Simulation summary

* N₂ on hydroxylated β-Ga₂O₃(010) with 5.8 nm⁻² terminal and 5.8 nm⁻² bridging OH, adsorbed without dissociation, 0.73/nm²: r2SCAN+rVV10 shortest nonbonded distance from adsorbate N to surface Ga 3.07 Å, largest change in N-N bond length on adsorption 0.001 Å
* Ni impurity in a Σ13 [001](510) symmetric tilt boundary of BCC Mo, interstitial, 3.95 solute atoms/nm²: LAK + Landauer transport (remark: the same calculation in r2SCAN missed its lab check on pure metals' clean boundaries; may not be converged) specific resistance added to the clean boundary's 0.022 fΩ m², specific resistance 0.647 fΩ m², mean electron reflection probability 43.6 %, Landauer conductance per area 0.6738 ×10¹⁵ S/m²
* Si₂CN₄ [Aea2], tin on the carbon site: HSE06 emission width at 300 K (electron capture at charge 0) 0.79 eV
* single SnTe sheet adopting the SnS crystal structure, at +2% strain along the armchair axis with the other axis held, in a form that is relaxed from a start with the two planes slid opposite ways, and the metals close together between the chalcogens, on the polar form's lattice: LDA (remark: not checked against measurements) energy relative to the polar form 229.68 meV per 4-atom cell
* α-cristobalite SiO2(101) with 4.9 single silanols per nm², those unreacted O-H bonds that were held in place (3 per cell) around the step O-SiMe3* + [AlMe2(OiPr)]2 → O-Al2Me3(OiPr)2* + SiMe4 (earlier: SiMe3(NMe2) binds at O-H and loses NMe2 as HNMe2), 1.6 nm² cell: finite-field PBEsol (remark: not checked against measurements; the product may have lower forms; each bond is taken as a local mode) summed infrared intensity of their stretches (after the step, field normal to the surface) 30 km/mol
* intermediate of the gas-phase reaction Hf(N(CH3)2)3Cp + cyclo[NHSiH2NHSiH2] → Hf(NHSiH2NHSiH2N(CH3)2)(N(CH3)2)2Cp, singlet, with both the old and the new bonds, off the path; second reactant: a molecular model of a silazane ring of two Si; surface modeled: silicon nitride: ωB97X-D3(BJ) total Hirshfeld charge on the first reactant's atoms 0.18 e
* Ni at the Σ9 (111)/(1̄1̄5)[11̄0] ATGB of fcc Cu, replacing the most tightly squeezed copper atom, one solute atom for every 1.00 nm²: r2SCAN (remark: this method missed its lab check) segregation energy from a substitutional site in bulk Cu (negative if bound) 0.00 eV
* acetylacetone (enol) adsorbed on diamond(111), with one H on each top C atom, adsorbed without dissociation, 1.14/nm²: RPBE-D3//r2SCAN+rVV10 (remark: not checked against measurements) adsorption energy (negative if bound) -0.46 eV
* TiN [Fm3̄m], periodically ordered alloy containing 1 Cl_N per 8 N lattice sites, neutral Ti8N7Cl cell of symmetry Fm-3m, in tension along [100], other stresses relaxed: RPBE true tensile stress (at 1% tensile strain) 3.99 GPa, true tensile stress (at 2.5% tensile strain) 9.03 GPa, true tensile stress (at 5% tensile strain) 15.0 GPa, true tensile stress (at 7.5% tensile strain) 18.4 GPa, true tensile stress (at 10% tensile strain) 20.1 GPa, true tensile stress (at 12.5% tensile strain) 21.0 GPa
* MgO, complex of titanium on the magnesium site and a magnesium vacancy, charge -1, spin 1/2, about Cs symmetry, nucleus: Ti with 6 O at 1.95 to 2.17 Å, part of the defect and with the most spin: PBEsol on HSE06 geometries (remark: transition-metal guests' couplings missed their lab check; the orbital term is left out, and may be large) axial ⁴⁷Ti hyperfine coupling b (A∥ = a + 2b) 16.0 MHz
* HfF₄(100) slab, ligand transfer F* + SiCl4 → Cl* + SiFCl3, which hands Cl to a top Hf atom (originally bonded to 6 F; already with 2 Cl in place of as many F), lateral cell area of 1.52 nm²: r2SCAN+rVV10 zero-point correction to the activation barrier (from the adsorbed state) 0.01 eV, zero-point correction to the transition-state energy (relative to the separated reactants) 0.02 eV, zero-point correction to the adsorption energy before reaction 0.01 eV
* greenockite (CdS), rhodium on the cadmium site: r2SCAN+rVV10 with HSE06 band edges (remark: a charge may not be stable) highest stable charge 2 e
* H-covered Si(001)-2×1, strained by −3.0% in its plane, neutral Bi atom on Si's site, 2.22 nm² cell: r2SCAN+rVV10 (remark: a state is metallic, and so sensitive to the k-mesh) Hirshfeld charge of the Bi atom (in the third atomic layer (between the dimer rows)) 0.16 e, Hirshfeld charge of the Bi atom (in the third atomic layer (under a dimer row)) 0.16 e, Hirshfeld charge of the Bi atom (in the fourth atomic layer (between the dimer rows)) 0.16 e, Hirshfeld charge of the Bi atom (in the fourth atomic layer (under a dimer row)) 0.15 e, Hirshfeld charge of the Bi atom (in the sixth atomic layer) 0.16 e, Hirshfeld charge of the Bi atom (in the ninth atomic layer) 0.16 e
* bare tetragonal W₂N(001), of the β-Mo₂N type, ordered monolayer of the amine C8H19N (R-NH2 → RNH2*, R = octyl): r2SCAN+rVV10 on rev-vdW-DF2 geometries (remark: not checked against measurements; the uncoated surface has a lower, rebuilt form; a small difference, which magnifies errors) reaction energy per added molecule (on going from 3.64 to 5.46 per nm², negative if favourable) -1.7 eV
* amorphous ZrSiO₄ network, one H2 molecule, at one cell's bottleneck, in a ring of 3 Zr, 3 Si and 6 O atoms, centred 1.27 Å from the nearest atom of the undisturbed glass, closest contact H to O 1.94 Å: r2SCAN on r2SCAN+rVV10 geometries (remark: not checked against measurements; a learned potential made the glass; bonds of the glass change) barrier to permeation (highest point of the easiest path through the glass, relative to the free gas) 1.41 eV, barrier to diffusion (highest point of the easiest path through the glass, relative to the lowest site) 1.36 eV
* α-Al2O3 [R-3c], C on O's site next to Ge on Al's site, charge +1, spin 1, about C1 symmetry, nucleus: Al with 5 O at 1.84 to 1.97 Å and 1 C at 1.98 Å, 1.98 Å from the atom with the most spin: PBEsol on HSE06 geometries (remark: the isotropic part lacks core polarization) isotropic ²⁷Al hyperfine coupling a 16.5 MHz, axial ²⁷Al hyperfine coupling b (A∥ = a + 2b) 4.82 MHz
* reaction Ir(CH2CHCHCH2)Cp(g) + CH3OH(g) → Ir(s) + 9/2 C2H2(g) + CO(g) + 3 H2(g): r2SCAN+rVV10//rev-vdW-DF2 (remark: this method missed its lab check, putting depositions too far uphill) electronic reaction energy 11.24 eV, reaction free energy with each gas at 1 bar (200 °C) 5.56 eV, reaction free energy with each gas at 1 bar (300 °C) 4.59 eV, reaction free energy with each gas at 1 bar (400 °C) 3.60 eV
* gaseous SiF3(NMe2), name: (dimethylamino)trifluorosilane: G0W0@ωB97X-D3(BJ)//ωB97X-D3(BJ) (remark: not checked against measurements) binding energy of occupied level 14 (counted from the highest, with levels of like energy grouped) 21.8 eV, binding energy of occupied level 15 (counted from the highest, with levels of like energy grouped) 23.7 eV, binding energy of occupied level 16 (counted from the highest, with levels of like energy grouped) 28.7 eV, binding energy of occupied level 17 (counted from the highest, with levels of like energy grouped) 37.5 eV, binding energy of occupied level 18 (counted from the highest, with levels of like energy grouped) 38.3 eV
* amorphous Ga-Zn oxide (Ga:Zn = 2:1), O atom (bonded to 2 Ga and 1 Zn; 3.07 Å from the defect) at an O vacancy (charge 0; the missing O was bonded to 2 Ga and 1 Zn; nearest metals Ga at 1.5 Å, Ga at 1.6 Å, Zn at 2.4 Å, Zn at 3.1 Å and Ga at 3.2 Å): LAK on r2SCAN geometries (remark: such values missed their lab check; a learned potential made the glass) quadrupole coupling C_Q of ¹⁷O 5.62 MHz
* BN [F4̄3m], vanadium on the boron site, charge 0, spin 1, about Td symmetry, nucleus: V with 4 N at 1.83 Å, part of the defect and with the most spin: PBEsol on HSE06 geometries (remark: not checked against measurements) quadrupole coupling eQVzz/h of ⁵¹V 0.00 MHz
* TaC [Fm3̄m], vacancy-mediated bismuth diffusion, substituting for Ta, as a complex with a vacant Ta site: RPBE on r2SCAN geometries (remark: not checked against measurements) solute-vacancy binding energy (positive if they attract) 0.13 eV
* Si₂N₂O, Si primary knock-on atom (PKA), sinoite structure, c < b < a, PKA with 3 N and 1 O nearest neighbours, 200 atoms at 0 K, launch direction [-0.32 1 -0.84] lying 36° from the nearest bond, closest pass 1.0 Å to the O atom 3.6 Å ahead, a single trajectory at a recoil energy of 61.6 eV: r2SCAN molecular dynamics kinetic energy of the struck atom (at 3.29 fs) 51.74 eV, kinetic energy of the struck atom (at 4.99 fs) 42.93 eV, kinetic energy of the struck atom (at 7.5 fs) 37.59 eV, kinetic energy of the struck atom (at 10.95 fs) 33.57 eV, kinetic energy of the struck atom (at 16.13 fs) 26.20 eV, kinetic energy of the struck atom (at 25.22 fs) 10.69 eV
* wz-Al₀.₇₅Sc₀.₂₅N:Mg,Si with 2.08% Mg and 2.08% Si as percentages of all cation sites, zero stress, one Al₃₄Sc₁₂SiMgN₄₈ SQS supercell, best unconstrained minimum-energy path found for switching 48 f.u.: r2SCAN+rVV10 volume per cation site (at the transition state) 22.78 Å³, c/a ratio (at the transition state) 1.550, theoretical band gap (at the transition state) 3.36 eV
* rupture of the silicon–oxygen bond of the low-k organosilicate model compound Si(CH₃)(OH)₂-OSiH₃ by HF in an aqueous medium, no further explicit waters, etchant at 1 mol/L, associative path: ωB97M-V/C-PCM//B3LYP-D4 (remark: this method missed its lab check; the change with temperature is unreliable) log10 of the Eyring rate per bond in s⁻¹ (80 °C, 1 mol/L of etchant) -3.2
* cleavage of the Si-C bond in SiF₃-CH₂OH by aqueous HF, a cluster model for as-deposited and plasma-treated low-k dielectrics, microsolvated by 3 extra waters, 1 mol/L etchant, associative route: ωB97M-V/SMD//B3LYP-D4 (remark: this method missed its lab check) electronic energy of the reactant complex relative to the separated reactants -28.9 kJ/mol, electronic energy of the first transition state relative to the separated reactants (Si-F forms and 2 H transfers) -23.1 kJ/mol, electronic energy of the intermediate relative to the separated reactants (adduct) -71.5 kJ/mol, electronic energy of the second transition state relative to the separated reactants (Si-O forms, Si-C breaks and 3 H transfers) 71.3 kJ/mol, electronic energy of the product complex relative to the separated reactants -177.4 kJ/mol
* H_i in a-Ga-Zn-O (Ga:Zn = 5:1), structure 6, 174 atoms per cell: HISS + transition-state theory with r2SCAN prefactors (remark: a learned potential made the glass; the activation energy is too high, to judge by measurements) log10 of the defect's diffusivity in cm²/s (charge +1, at 100 °C) -26.6, log10 of the defect's diffusivity in cm²/s (charge +1, at 200 °C) -21.2, log10 of the defect's diffusivity in cm²/s (charge +1, at 300 °C) -17.6, log10 of the defect's diffusivity in cm²/s (charge +1, at 400 °C) -15.0
* isolated Cd atom on free-standing monolayer octahedral (1T) PtSe₂ with one Pt site vacant: r2SCAN+rVV10 (remark: not checked against measurements; may not be converged; a trap on the path costs more to leave; from below, a trap on the path costs more to leave; leaving the opening costs more) barrier to pass through the sheet from where it lands (from below) 0.84 eV
* Si-site Sb substitution at the coincidence interface joining Pnma NiSi(010) to two-layer graphene, 1 solute per 1.13 nm², 4:21 surface-cell coincidence, twist 12.6°, graphene strain 2.4% and 1%: r2SCAN+rVV10 (remark: the same calculation in r2SCAN missed its lab check; an idealized interface, with no sites tried inside the graphene) Rice-Wang change in the work of separation per solute atom (negative if embrittling) (solute on the NiSi fracture surface) -0.15 eV, change in the work of separation per area (solute on the NiSi fracture surface) -0.02 J/m²
* AlH(CH₃)(ads) on (Al,Co)-terminated CoAl(110) with CH₃(ads) already present at 6.6 nm⁻², simulation cell of 0.91 nm² in the surface plane: r2SCAN+rVV10//rev-vdW-DF2 (remark: the same calculation in rev-vdW-DF2 missed its lab check on clean surfaces; the layer rearranges into a higher form than its reference, and a lower one may exist; the slab's lower magnetic state isn't used) formation energy (against Al(s) and CH4(g)) -0.88 eV, change in adsorption energy from the clean surface (positive if weaker) 0.90 eV
* amorphous InGaZnO4 of low density (5.24 g/cm³), In atom (bonded to 5 O; 3.56 Å from the defect) at an O vacancy with one H 4.2 Å away (charge -1; as H on metal; the missing O was bonded to 2 In and 1 Zn; the metals nearest to the vacant site are In at 1.6 Å, In at 1.8 Å, Zn at 2.2 Å, Zn at 2.6 Å and In at 3.4 Å): r2SCAN (remark: not checked against measurements; a learned potential made the glass; metals trap two of the electrons, and in HSE06 such forms are almost never as stable as charge +1; without the cell's charged background, about 0.2 eV higher per unit of positive charge; with the core hole its sign may differ) initial-state In 1s binding-energy shift (relative to its element's mean in the defect-free film) 0.19 eV, initial-state In 1s binding-energy shift (relative to the same atom without the defect) -0.07 eV
* interstitial H near the interfaces of HfO₂ on an interfacial SiO₂ layer on Si(001), 1.3 Å into the amorphous HfO2 from interface 3, the second interface of SiO2 with HfO2, bonded to 1 O at charge +1, bonded to 2 Hf at charge -1, Fermi level at the VBM of Si, against H2 molecules: r2SCAN (remark: one site in one model; includes a wider rearrangement of the stack; not converged with the cell's size; not checked against measurements) formation energy (charge -1) 0.27 eV
* SiO₂/Si₀.₂₅Ge₀.₇₅(001) with the substrate at its relaxed lattice constant, Ge atom (bonded to 1 Si at 2.50 Å and 2 Ge at 2.54 to 2.56 Å; 0.0 Å from the defect's centre; 0.1 Å into the Si0.25Ge0.75 from the interface) at a Ge dangling bond (backed by two Ge and one Si) (charge -1; 0.1 Å into the Si0.25Ge0.75 from the interface) in a stack: PBEsol ΔSCF on HSE06 geometries (remark: atoms' shifts narrowly missed their lab check; one small model of the interface; the alloy is an ordered stand-in) core-level Ge 2p binding-energy shift (relative to the mean line inside the Si0.25Ge0.75 without the defect) -1.04 eV, initial-state part of the Ge 2p shift (relative to the mean line inside the Si0.25Ge0.75 without the defect) -1.24 eV, final-state (screening) part of the Ge 2p shift (relative to the mean line inside the Si0.25Ge0.75 without the defect) 0.20 eV